compound; symmetry; system; theory; remark; result
monoclinic SrVF5(001) surface; P21/c, No. 14; terminated by F over F and F; r²SCAN+U; -; site-projected magnetic moment of the outermost V atoms 1.50 μ_B
beta-Si3N4; P63/m; Ag on Si's site; DD-RSH-CAM; -; "ZPL for capture of a valence-band hole (initial charge state -3) 3.84 eV; structural relaxation energy after a defect of charge -3 captures a hole 0.82 eV; avg. phonon energy (h⁺ capture at q = -3) 88 meV; lower bound on the Huang–Rhys factor S for hole capture in charge state -3 9.3; classical activation energy for non-radiative capture of a hole by the defect with charge -3 2.79 eV; PL band maximum ħω_max for radiative capture of a VBM hole in charge state -3 3.02 eV"
triclinic LiVI4; P-1, No. 2; -; r²SCAN+U+rVV10; -; "distance to the convex hull 9 meV per atom; mass density 4.89 g/cm^3; spin-orbit-corrected formation energy per atom -0.821 eV atom⁻¹"
tetragonal Cd4BeSe5; I-4, No. 82; fluorine on the selenium site, 8g (0.09, 0.82, 0.78), in the defect's most favourable growth limit; r²SCAN+rVV10 with HSE06 band edges; -; energy of defect formation with the Fermi level at the gap centre 1.60 eV
beta-Ga2O3; C2/m; C on O's site next to Ge on Ga's site; HSE06; shallow levels aren't counted; lowest stable charge state q_min -1 e
Ga0.938V0.062N; P63mc; random alloy; r²SCAN; -; cell volume per atom 11.4 Å³ per atom
chalcopyrite MgSiAs2; I-42d; -; r²SCAN; -; cell volume per atom 23.4 Å³ per atom
orthorhombic TiW5(110) surface; Cmmm, No. 65; terminated by half a layer of Ti over W; r²SCAN; -; E_surf 3.57 J m⁻²
monoclinic Zn2GeSiN4(10-1) surface; P21, No. 4; terminated by N (out of ZnN) over Zn (out of ZnN) and Zn, from the bulk band edges; r²SCAN; -; E_vac − E_VBM 6.71 eV
tetragonal BaLa2FeS5(101) surface; I4/mcm, No. 140; terminated by half a layer of S over La, from the bulk band edges; r²SCAN; -; E_vac − E_VBM 4.53 eV
monoclinic PdSeO4(11-1) surface; C2/c, No. 15; terminated by O (out of SeO2) over SeO (out of SeO2) and O, from the bulk band edges; r²SCAN; -; electron affinity 5.48 eV
chalcopyrite CuInS2; I-42d; interstitial Cu; HSE06; -; "(0/+) thermodynamic transition level above the valence band edge 1.18 eV; donor ionization energy (0/+) 0.01 eV"
orthorhombic TiSi2O6; Pbca, No. 61; neutral missing oxygen atom, O-rich chemical potential, lattice site 8c, frac. coords. [0.17, 0.23, 0.71]; r²SCAN; -; energy of formation 5.46 eV
triclinic Gd4Zr3O12(1-20) surface; P-1, No. 2; terminated by O over O and 2 O, from the bulk band edges; r²SCAN; -; electron affinity 1.80 eV
tetragonal Zn4BeS5; I-4m2, No. 119; zinc antisite on the beryllium site, growth conditions most conducive to defect formation; r²SCAN with HSE06 band edges; Its formation energy is below zero at every Fermi level, so either the crystal takes up this defect in bulk, or a competing phase that would limit it isn't listed; energy of formation for net charge 0 with the electron chemical potential at the VBM -0.23 eV
rhombohedral NpBr2F; R3m, No. 160; -; r²SCAN+rVV10; -; site-projected magnetic moment of Np 3.49 μ_B
tetragonal Zr2Pt2GaBi; I-42d, No. 122; nitrogen on the bismuth site; DD-RSH-CAM; -; "(3-/2-) thermodynamic transition level above the valence band edge 0.83 eV; (3-/2-) thermodynamic transition level below the conduction band edge 0.23 eV; (4-/3-) thermodynamic transition level above the valence band edge 1.05 eV; (4-/3-) thermodynamic transition level below the conduction band edge 0.01 eV"
Sc(Ru0.75Mn0.25)2; P63/mmc, No. 194; random solid solution; r²SCAN; -; formation energy from the elements -0.41 eV atom⁻¹
ZnTi0.5Ge0.5O3; R-3; random alloy; HSE06; -; calculated band gap E_g 4.86 eV
cubic CuAu3(110) surface; Pm-3m, No. 221; terminated by half a layer of CuAu over 2 Au; r²SCAN; -; "displacement of surface copper atoms away from the middle of the slab -0.43 Å; displacement of surface gold atoms away from the middle of the slab -0.30 Å"
zinc blende InP; -; oxygen on the phosphorus site paired with selenium on the phosphorus site; r²SCAN; the host may rearrange around O_P–Se_P(0); (0/2+) thermodynamic transition level above the valence band edge 0.63 eV
C4H3N3O4Zn; Pca21; -; HSE06; -; calculated energy band gap of an isolated layer 3.51 eV
Ca6GaN5; P63/mcm; Mg on Ga's site; HSE06; further charges may be stable; "acceptor ionization energy (-/0) 0.52 eV; (-/0) thermodynamic transition level below the conduction band edge 1.11 eV"
monoclinic NbOI2(100) surface; C2, No. 5; terminated by I over I and Nb2O2, from the bulk band edges; r²SCAN+rVV10; -; electron affinity 4.41 eV